{"formula": "clean GaP(110) surface", "case": "neutral S atom on P's site, in-plane supercell area 1.25 nm²", "xc": "r2SCAN+rVV10", "QTAIM charge of the S atom in the top atomic layer [e]": -0.92, "QTAIM charge of the S atom in the second atomic layer [e]": -0.96, "QTAIM charge of the S atom in the third atomic layer [e]": -0.97, "net Bader charge of the sulfur atom in the fourth atomic layer [e]": -0.96, "net atomic charge of S from Bader analysis, sixth layer [e]": -0.96}